DFT results

BiHg2BeF7 (Cc)
functional: r²SCAN, on the structure from HSE06
electronic permittivity in r2SCAN: 2.98

AgAuS (C2/m)
functional: r²SCAN, on the structure from PBEsol
electronic permittivity in r2SCAN: 10.00

baddeleyite-type ScOF
functional: r²SCAN, on the structure from HSE06
electronic permittivity in r2SCAN: 3.50

LaBr3(ClO2)2 (C2/m)
functional: r²SCAN, on the structure from r²SCAN
electronic permittivity in r2SCAN: 4.10

Hg2Nb2O6Se (C2)
functional: r²SCAN, on the structure from r²SCAN
electronic permittivity in r2SCAN: 6.39

LiHgCO3 (P-1)
functional: r²SCAN, on the structure from HSE06
electronic permittivity in r2SCAN: 3.27

OsSiS (Pmn2_1)
functional: r²SCAN, on the structure from PBEsol
electronic permittivity in r2SCAN: 15.81